DFT results

| compound | case | method | remark | transition-state energy referenced to the vapor-phase reactant [eV] |
|---|---|---|---|---|
| reaction Ru(C6H6)(tmm)* → Ru(tmm)* + C6H6* on Ru(0001) precovered with 7.5 NH per nm² | 1.59 nm² cell, tmm: trimethylenemethane | optB88-vdW//rev-vdW-DF2 | the same calculation in rev-vdW-DF2 missed its lab check on clean surfaces' barriers; the layer has a lower arrangement that the search missed; the path may rise further; any barrier to entering the layer is left out; only an estimate, as no saddle converged | 0.20 |